DFT results

[PBEsol on r²SCAN geometries] Li_Zr in a-Ru50Zr50, mean of the per-site values (remark: not checked against measurements; a learned potential made the glass; some hops end in hardly any well; only 1 site gave a value; sites were chosen for an easy hop of the host's atom): activation barrier for a jump into an adjacent vacant Zr site = 0.21 eV